ScPtSn (P-62m): theory against experiment

Lattice constant a: calculated: r²SCAN 7.403 Å | experiment: 7.41 Å (Fe2P type)
Lattice constant c: calculated: r²SCAN 3.715 Å | experiment: 3.62 Å (Fe2P type)